- monoclinic NiPd$_2$IrSi$_4$ in Pm, #6: PBEsol volume per atom 13.8 Å^3/atom
- monoclinic Zn$_2$Cd$_4$S$_3$Te$_3$ in Cm, #8, -1% isotropic strain within the (001) plane: HSE06 volume per atom 27.6 Å^3/atom
- tetragonal Ni$_6$TiSi in P4/mmm, #123: r²SCAN volume per atom 10.9 Å^3/atom
- CuAgAl$_2$Te$_4$ in P1, triclinic: r²SCAN volume per atom 29.2 Å^3/atom